Calculated properties

Calculations on orthorhombic Cr1 Ir1 Ru5 Ti1 (Amm2) with DFT-LDA (remark: doubtful: it includes the strain energy of another functional's geometry) yield a mixing energy relative to TiCrIr6 and TiCrRu6 in the P4/mmm structure of -17.07 meV/atom.